Calculated properties

Calculations on rhombohedral La3BiFe4O12 (R3, rhombohedral) with r2SCAN+U yield a bulk modulus of 159 GPa.
With r2SCAN, we obtain for orthorhombic Ca3Sc4O8 (Cmcm, orthorhombic) a least plasma energy over polarisations of 0.90 eV, a ratio of the second-greatest to the greatest of the three principal plasma energies of 0.96, a share of sunlight that a flat surface absorbs of 58 %, a transmittance of daylight through a film 10 nm thick of 93 %, a plasmonic quality −ε1/ε2 at 633 nm of 0.51 and a reflectance at 633 nm of 35 %.
With r2SCAN, we obtain for monoclinic Y3CO (C2/m, monoclinic) a volume of 18.9 Å³/atom.
Calculations on tetragonal Ba4PtSb2(211) (I-42d, tetragonal) with r2SCAN+rVV10 (remark: perhaps lowered by a distortion) yield a surface energy of 0.59 J/m2.